First-principles data

lithium (Li) (space group Im-3m, No. 229) by r²SCAN => density of electronic states g(E) within roughly 0.2 eV on either side of the Fermi level 0.437 states/eV per atom, Fermi velocity averaged over the Fermi surface 9.330 10⁵ m/s
Co2Mo2NiSi4 (space group P3m1, No. 156), (0001)-plane biaxial strain: +3%, cell clamped out of plane by LAK (remark: doubtful: the k-mesh, or the interpolation on it, may be too coarse) => density of electronic states g(E) within roughly 0.2 eV on either side of the Fermi level 0.619 states/eV per atom
GaLaLi2 (space group Fm-3m, No. 225) by r²SCAN (remark: doubtful) => density of electronic states g(E) within roughly 0.2 eV on either side of the Fermi level 0.246 states/eV per atom
ReS4Ta (space group P-6m2, No. 187) by r²SCAN => density of electronic states g(E) within roughly 0.2 eV on either side of the Fermi level 0.680 states/eV per atom, highest spin magnetic moment among all atomic sites 0.003 μ_B
AsNb3 (space group Pm-3n, No. 223), under +3.38% shear between [001] and [110] by PBE (remark: doubtful) => density of electronic states g(E) within roughly 0.2 eV on either side of the Fermi level 0.471 states/eV per atom
AlCuPt (space group P3m1, No. 156), cell parameters taken from NiCuAl by PBEsol => density of electronic states g(E) within roughly 0.2 eV on either side of the Fermi level 0.440 states/eV per atom, Fermi velocity averaged over the Fermi surface 7.272 10⁵ m/s, direction-averaged ω_p 7.711 eV, unscreened plasma energy in the basal plane 7.271 eV, Drude plasma energy ħω_p along the c axis 8.522 eV, (ρλ)_avg over directions 7.090 10⁻¹⁶ Ω m²
TiIrSi4 (space group R-3m), on the lattice of TiNiSi4 by PBE => density of electronic states g(E) within roughly 0.2 eV on either side of the Fermi level 0.348 states/eV per atom
α′-Ag3In by PBE+D3(BJ) (remark: doubtful) => density of electronic states g(E) within roughly 0.2 eV on either side of the Fermi level 0.297 states/eV per atom
WMo2GeSi5 (space group Cm), -3.6% uniaxial strain along [010], other dimensions held by LAK => density of electronic states g(E) within roughly 0.2 eV on either side of the Fermi level 0.067 states/eV per atom
NiO3Sc (space group P4mm, No. 99) by PBE+D2 => density of electronic states g(E) within roughly 0.2 eV on either side of the Fermi level 0.292 states/eV per atom
GeNi6Si2 (space group P-6, No. 174) by MS2 => density of electronic states g(E) within roughly 0.2 eV on either side of the Fermi level 0.311 states/eV per atom
Re6InGeC2 (space group P4/mmm) by PBEsol => density of electronic states g(E) within roughly 0.2 eV on either side of the Fermi level 0.953 states/eV per atom